DFT results

| crystal | symmetry | case | functional | defect formation energy [eV] |
|---|---|---|---|---|
| monoclinic GeSiO4 | P2_1/c | V_{O}^× (next to 1 Ge and 2 Si), 36-atom cell, chemical potentials of the pure elements | PBEsol | 5.37 |